Simulation summary

At the r2SCAN+rVV10 level, γ-polytype InSe (R3m) where As occupies 3.12% of the Se sites, dopant density 5.3 × 10²⁰ cm⁻³ (bulk layered crystal, periodic array of neutral dopants, site beside 3 In (in its layer's lower half, along z), at the undoped r2SCAN+rVV10 lattice, site symmetry 3m) (remark: not checked against measurements; another form is close in energy, and other methods may prefer it) shows a (Δa/a)/N_dopant of -2.49 Å3 and a calculated band gap change due to dopant-induced lattice strain alone of -0.113 eV.